When Pd diffusion along the coincidence interface of Cu(111) with β-Si3N4(0001) (matched at 9:1 surface cells, rotated by 0°, Si3N4 strained by -0.3% and -0.3%) is calculated with r²SCAN (remark: this method missed its lab check; an idealized interface; may depend on the cell's width), the change in diffusion activation energy from bulk to boundary (direction of lowest activation energy) is -0.19 eV and the activation enthalpy of s·δ·D_gb relative to volume diffusion, lowest-energy direction is -0.33 eV.
We ran r²SCAN on Mg diffusion along the symmetric tilt grain boundary of hcp Ru with boundary plane (10-12) and tilt axis [1-210] (remark: this method missed its lab check; may depend on the cell's width) and found that its change in diffusion activation energy from bulk to boundary (direction of lowest activation energy) is -1.19 eV and its activation enthalpy of s·δ·D_gb relative to volume diffusion, lowest-energy direction is -1.78 eV.
When diffusion of Re along the fcc Rh Σ5 (310)[001] symmetric tilt GB is calculated with r²SCAN (remark: this method missed its lab check; not relaxed in its magnetic state), the change in diffusion activation energy from bulk to boundary (direction of lowest activation energy) is -2.85 eV and the activation enthalpy of s·δ·D_gb relative to volume diffusion, lowest-energy direction is -3.05 eV.
When intergranular diffusion of O along the Σ13 (431)[-111] symmetric tilt grain boundary of bcc Mo is calculated with RPBE (remark: the same calculation in r2SCAN missed its lab check; the path in the bulk is nearly flat, and its top is unsure), the change in diffusion activation energy from bulk to boundary (direction of lowest activation energy) is 0.62 eV.